Calculated properties

With DFT (PBE), we obtain for CsSc(SeO₃)₂ in R-3m a net moment of 0.00 μB per atom.

With r2SCAN+U, we obtain for Rb₂InCrF₆ in Fm-3m a net moment of 0.00 μB per atom.

Calculations on CsAlF₄ in P4/mmm with DFT (r2SCAN) yield a net moment of 0.00 μB per atom.

Calculations on Hf₂Nb₃Co₅ in R-3m with DFT (r2SCAN) yield a net moment of 0.79 μB per atom.

Calculations on Mg₂Mn₃Fe₇O₁₆ in Cm with r2SCAN+U yield a net moment of 0.46 μB per atom.

Calculations on antiperovskite La₃PbC with DFT (r2SCAN) yield a net moment of 0.00 μB per atom.

With DFT (r2SCAN), we obtain for AgP₂O₆ in Pbam a net moment of 0.00 μB per atom.

Calculations on NiHPO₄·4H₂O in P1 with DFT (PBEsol) yield a net moment of 0.00 μB per atom.

With DFT (r2SCAN), we obtain for Mn3FeAs2 in P-4m2 a net moment of 0.00 μB per atom.

Calculations on Na₂W₄O₁₃ in I4/mmm with r2SCAN+U yield a net moment of 0.00 μB per atom.

Calculations on K₂V₃SbO₁₀ in Pna2₁ with r2SCAN+U (remark: the magnetic order is undecided) yield a net moment of 0.00 μB per atom.

With DFT (r2SCAN), we obtain for KLaW₂O₈ in I-4 a net moment of 0.00 μB per atom.

With DFT (r2SCAN), we obtain for MgTi₂Pd₂ in I4/mmm a net moment of 0.00 μB per atom.

Calculations on LuYO3 in R-3 with DFT (PBE) yield a net moment of 0.00 μB per atom.

With r2SCAN+U, we obtain for RbW2I2Br5 in Fdd2 a net moment of 0.00 μB per atom.

Calculations on AlP in Cmc21 with DFT (r2SCAN) yield a net moment of 0.00 μB per atom.